Computed values

At the r²SCAN level, AgBS2 [P21, #4] shows a mean on site force constant (Ag) of 47 N/m, a mean on site force constant (B) of 279 N/m and a mean on site force constant (S) of 202 N/m.
At the r²SCAN level, ordered Ga0.25Al0.75N [Pm, #6] shows a switching barrier upper bound of 405 meV/atom, a polar well depth upper bound of 264 meV/atom, an ideal switching field upper bound of 163 MV/cm and a non-polar reference's energy above the crystal of 264 meV/atom.